- amorphous Si3N4, surface groups: 4.3 NH2/nm² + 4.3 NH/nm², tetrakis(dimethylamido)molybdenum adsorbed on a full inhibitor layer of acetic acid (bound by AcOH + NH2* → C2H3O2* + NH3; 4.3 per nm²), less one molecule per cell,, supercell area 1.16 nm², p_gas = 10 Pa: transition-state theory on rev-vdW-DF2//r2SCAN+rVV10 (remark: not checked against measurements; one patch of a glass that a learned potential made; the slab has a lower form; with estimated vibrations) log10 of the equilibrium fractional coverage by the intact molecule at 250 °C, ignoring reactions -9.1
- amorphous Ta2O5 with 4.7 OH per nm², tricarbonyl(trimethylenemethane)ruthenium adsorbed on a full inhibitor layer of acetylacetone (enol) (bound by Hacac + OH* → C5H7O2* + H2O; 3.1 per nm²), 1.27 nm² cell, gas at 10 Pa: transition-state theory on ωB97M-V//r2SCAN+rVV10 (remark: not checked against measurements; one patch of a glass that a learned potential made; the slab has a lower form; with estimated vibrations) log10 of the equilibrium fractional coverage by the intact molecule at 250 °C, ignoring reactions -7.1